Calculated properties

crystal	space group	system	method	remark	result
dissociation of adsorbed AlH(CH3)2 into adsorbed Al(CH3)2 and H on CH2CHCH2-precovered Al/Co-terminated CoAl(110) (3.3 CH2CHCH2/nm²)	-	surface cell area 0.91 nm²	harmonic transition-state theory on optB88-vdW//rev-vdW-DF2	the same calculation in rev-vdW-DF2 missed its lab check on clean surfaces' barriers	lg(k_fwd/s⁻¹) at 200 °C 11.2; lg(k_fwd/s⁻¹) at 300 °C 11.5; lg(k_fwd/s⁻¹) at 400 °C 11.8; log10(k_rev/s⁻¹) at 300 °C, per site at unit coverages 8.9; log10 of the probability of reaction per impinging gas molecule at 300 °C, provided the layer does not block it 0.0
a-Ga-Zn-O (cation ratio Ga:Zn = 2:1)	-	Ga atom (bonded to 4 O; 3.01 Å from the defect) at interstitial H (charge -1; as H on metal; nearest metals Zn at 1.7 Å, Ga at 1.7 Å, Ga at 2.8 Å, Ga at 3.0 Å and Ga at 3.4 Å)	r2SCAN	such values missed their lab check; a learned potential made the glass; usually not the lowest form at this charge; the sign means little, as η is near 1	quadrupole interaction constant C_Q of the ⁷¹Ga nucleus 8.4 MHz; ηQ 0.92
step Si2H6* + F* → SiH3SiH2* + HF* on Si-terminated TaSi2(10-12) at a pre-existing F coverage of 15.7 per nm²	-	surface cell area 1.53 nm²	rev-vdW-DF2	the layer has a lower arrangement that the search missed; the surface itself rearranges; the layer rearranges into a lower form than its reference; the search may have missed a lower arrangement of the layer; may include a further rebuilding of the surface	dTS(Si-H), breaking bond 1.87 angstrom; H-F bond length in the transition state (forming bond) 1.19 angstrom; modulus of the imaginary harmonic frequency of the transition structure on a rigid slab 795 cm^-1; net atomic Bader charges summed over the adsorbate in the transition state -0.14 e; ΔZPE‡ (forward) -0.11 eV
zinc monoxide	-	Mo_{Zn}, charge +2, spin 1, about C3v symmetry, nucleus: O with 1 Mo at 1.91 Å and 3 Zn at 2.05 to 2.13 Å, 1.91 Å from the atom with the most spin, mean of 3 alike	r2SCAN on HSE06 geometries	-	quadrupolar coupling constant χ of oxygen-17 2.58 MHz; integrated spin magnetization in the atom's Voronoi volume 0.064 electrons
amorphous multicomponent oxide with In, Ga and Zn cations in a mole ratio of 2:3:1	-	In atom (bonded to 5 O and 1 H; to 6 O without the defect; 2.31 Å from the defect) at an O vacancy holding one H (charge +1; as H on metal; the missing O was bonded to 2 In and 2 Ga; nearest metals Ga at 1.9 Å, Ga at 2.4 Å, In at 2.4 Å, In at 2.8 Å and In at 3.4 Å)	LAK on r2SCAN geometries	such values missed their lab check, which had only other elements; a learned potential made the glass	¹¹⁵In NQCC (C_Q) 154 MHz
AbC BcA-stacked SnSSe/SnS2 heterobilayer with SnSSe on top, ordered S-Sn-Se from the bottom	-	registry given bottom first, anions in caps, strained to a shared lattice constant a	HSE06 on r2SCAN+rVV10 geometries	not checked against measurements	Ev(Γ) vs. top-surface vacuum level -6.450 eV; VBM weight on layer 1 from the bottom 0.00 %; VBM weight on layer 2 from the bottom 100 %; CBM energy at the M point referenced to the top-surface vacuum level -4.945 eV; fraction of the CBM probability density in layer 1 from the bottom 34 %; fraction of the CBM probability density in layer 2 from the bottom 66 %
OH adsorbed on Rh(111) precovered with 1.9 (Cp) per nm²	-	1.57 nm² cell	optB88-vdW//rev-vdW-DF2	the same calculation in rev-vdW-DF2 missed its lab check on clean surfaces; the clean surface's cell may differ in width	change in adsorption energy relative to the clean surface (positive = weaker binding) -0.02 eV
GaN(10-10) with each uppermost Ga singly capped by F and each uppermost N by H, at 4.1 adsorbed HF per nm²	-	reaction HF(g) → HF(surface, split or whole), 0.99 nm² surface cell	rev-vdW-DF2//r2SCAN+rVV10	not checked against measurements; a rebuilt layer, which a real surface needn't reach	average ΔE of reaction over the coverage range from zero to the present coverage -0.58 eV; mean ΔE_rxn from 2.0 nm⁻² up to this coverage -0.66 eV
fluorinated (001) surface of monoclinic HfO2 with a bridging F coverage of 7.6 nm⁻²	-	O atom (bonded to 2 H, and to Hf of the surface; donating an H bond to O) of intact adsorbed H2O, surface coverage 0.95 nm⁻²	r2SCAN ΔSCF on r2SCAN+rVV10 geometries	its lab check passed, but had no case like this; one of several forms of this termination; the surface is metastable, as it has a lower form	EB(O 1s) (adsorbate-free surface E_vac = 0, calibrated to one experimental line) 540.05 eV; O 1s BE shift from the substrate signal 3.61 eV; initial-state term of ΔEB(O 1s) relative to the substrate line 1.47 eV; screening component of the substrate-referenced oxygen 1s binding-energy shift 2.14 eV
α-quartz SiO2	P3221	Hf on Si's site next to Sn on Si's site, charge +1, spin 1/2, about C1 symmetry, nucleus: O with 1 Si at 1.61 Å and 1 Hf at 1.89 Å, 2.54 Å from the atom with the most spin	r2SCAN on HSE06 geometries	in a test radical the isotropic part was over 25% off the all-electron value	¹⁷O isotropic hyperfine coupling constant -8.84 MHz; anisotropic part b of the ¹⁷O hyperfine interaction (A∥ = a_iso + 2b) -9.36 MHz
AbC BcA-stacked SnSSe/PtSe2 heterobilayer with SnSSe on top, ordered Se-Sn-S from the bottom	-	registry given bottom first, anions in caps, strained to a shared lattice constant a	HSE06 on r2SCAN+rVV10 geometries	not checked against measurements	valence band maximum with respect to the top-side vacuum level, at 0.31 of the Γ→K distance -6.369 eV; VBM weight on layer 1 from the bottom 84 %; VBM weight on layer 2 from the bottom 16 %; CBM energy at the M point referenced to the top-surface vacuum level -5.157 eV; fraction of the CBM probability density in layer 1 from the bottom 3 %; fraction of the CBM probability density in layer 2 from the bottom 97 %
the aqueous cleavage of the Si-N bond of SiF3-NHCH3 (a cluster model of SiCN) by HF with H3O⁺	-	3 further explicit waters, etchant at 1 mol/L, its parts already together, associative path	ωB97M-V/SMD//B3LYP-D4	this method missed its lab check	electronic energy ΔE of the prereaction complex referenced to the free reactants -31.7 kJ/mol; ΔE_elec of the first intermediate (adduct) vs. separated reactants -101.5 kJ/mol; INT2 (adduct) electronic energy relative to infinitely separated reactants -161.0 kJ/mol; E_elec of the Si–N cleavage/H-transfer transition state TS3 relative to the sum of the isolated reactant energies -81.9 kJ/mol; product complex (PC) electronic energy relative to infinitely separated reactants -193.0 kJ/mol
pristine Ta(110)	-	ordered monolayer of the carboxylic acid C13H23F3O2 (R-COOH → RCOO* + ½ H2, R = 12,12,12-trifluorododecyl), grafting density 3.26 molecules/nm², 1 per simulation cell	BEEF-vdW on rev-vdW-DF2 geometries	not checked against measurements	work function of the bare surface 5.00 eV
Ge(100)-(2×1), with one H on each dimer atom	-	reaction Ge-H* + SiH(NMe2)3 → Ge-SiH(NMe2)2* + HNMe2 (ligand exchange on a hydrogen-ended surface), 1.28 nm² cell	rev-vdW-DF2//r2SCAN+rVV10	not checked against measurements	adsorption energy of the reactant before it reacts (negative values mean binding) -0.51 eV; E_rxn (separated products vs. separated reactants) -0.08 eV; reaction energy ΔE, separated reactants → adsorbed products (before desorption) 0.02 eV
thermal ALD of Ru on Ru(0001) from Ru(chd)(CO)3, then CH3OH	-	doses: 10 Pa for 2 s then 100 Pa for 10 s, with 5 s purges, chd: 1,3-cyclohexadiene	a mean-field microkinetic model on rev-vdW-DF2 (worse than guessing on published processes)	this model missed its lab check; the model has no sink for the precursor's carbon, so any that stays limits growth; by-products leave only because the model's crowding weakens their binding; unlimited, CVD-like growth from an endless supply of gas, with solid C favoured	net Ru GPC at 200 °C 800 atoms/nm²
the reaction SiH2Cl2* → SiH2Cl* + Cl* on Co/Si-terminated CoSi(100) precovered with 1.9 (EtCp) per nm²	-	1.56 nm² cell	harmonic transition-state theory on optB88-vdW//rev-vdW-DF2	the same calculation in rev-vdW-DF2 missed its lab check on clean surfaces' barriers; the barrier may be too high, as the path starts above the reactants' lowest state	log10(k_rev/s⁻¹) at 300 °C, per site at unit coverages 6.1; log10 of the probability of reaction per impinging gas molecule at 300 °C, provided the layer does not block it 0.0
ZnMgSe2	P-4m2, tetragonal	Cr_{Zn}, ordered alloy	r2SCAN+rVV10 with HSE06 band edges	less sure for a partly filled d or f shell; a charge may not be stable; the host's gap may be too narrow; this method missed its lab check	ε(2+/1+) − Ev 0.12 eV; Ec − ε(2+/1+) 2.82 eV
gaseous MgCp2(NH3)	-	name: amminebis(cyclopentadienyl)magnesium	binary-encounter-Bethe (BEB) theory on G0W0 levels//ωB97X-D3(BJ)	not checked against measurements	electron collisional ionisation rate coefficient in a Maxwellian plasma with kT_e = 2 eV 2.1e-15 m³/s; electron collisional ionisation rate coefficient in a Maxwellian plasma with kT_e = 3 eV 1.2e-14 m³/s; electron collisional ionisation rate coefficient in a Maxwellian plasma with kT_e = 5 eV 5.8e-14 m³/s; electron collisional ionisation rate coefficient in a Maxwellian plasma with kT_e = 10 eV 2.5e-13 m³/s
HF2⁻-mediated Si–O bond scission in aqueous Si(OH)3-OSi(CH3)3 (a molecular model of a silylated oxide or low-dielectric-constant film)	-	3 additional explicit water molecules, 1 M etchant, associative mechanism	r2SCAN-D4/SMD//B3LYP-D4	this method missed its lab check; the change with temperature is unreliable	log10 of the Eyring rate constant per bond (s⁻¹) at 80 °C and 1 M etchant -1.4
amorphous Ga2O3	-	Ga atom (bonded to 4 O; 3.76 Å from the defect) at an O vacancy (charge 0; the missing O was bonded to 3 Ga; nearest metals Ga at 1.6 Å, Ga at 1.6 Å, Ga at 2.7 Å, Ga at 3.1 Å and Ga at 3.6 Å)	HSE06 on r2SCAN geometries	such values missed their lab check; a learned potential made the glass	quadrupole interaction constant C_Q of the ⁷¹Ga nucleus 22.7 MHz
amorphous multicomponent oxide with In, Ga and Zn cations in a mole ratio of 1:3:6	-	O atom (bonded to 3 Ga; 2.84 Å from the defect) at an O vacancy holding one H (charge +1; as H on metal; the missing O was bonded to 1 Ga and 3 Zn; nearest metals Ga at 1.8 Å, Zn at 2.0 Å, Zn at 2.3 Å, Zn at 2.8 Å and Ga at 3.4 Å)	HSE06 on r2SCAN geometries	such values missed their lab check; a learned potential made the glass	oxygen-17 quadrupolar coupling C_Q 4.47 MHz
one Re atom on free-standing monolayer 1H-WSe2 with a vacancy of one W and three of its Se neighbours (cut from the upper face)	-	-	rev-vdW-DF2 on r2SCAN+rVV10 geometries	the same calculation in r2SCAN+rVV10 missed its lab check	binding energy at the most stable site, relative to the free atom (positive = bound) 8.10 eV; energy of the most strongly bound site measured from the adatom state on the pristine sheet -7.15 eV
nickel monoaluminide	Pm-3m, cubic	vacancy-assisted vanadium migration, Al-site substitutional–vacancy pair, vacancy also on the Al site	optB86b-vdW on r2SCAN geometries	-	local magnetic moment on V in the transition state 0.96 Bohr magnetons
an extra Re atom in amorphous Ru72B28	-	relaxed from the largest voids, mean over sites	r2SCAN	a learned potential made the glass	Bader effective charge of Re at the easiest hop's saddle, positive for electron loss 0.46 e; atomic volume of Re from Bader analysis, saddle point of the easiest hop 14.1 Å3; local magnetic moment of Re at the transition state of the lowest-barrier jump 0 Bohr magnetons; distance between Re and the closest neighboring atom at the saddle point of the lowest-barrier jump 2.24 angstrom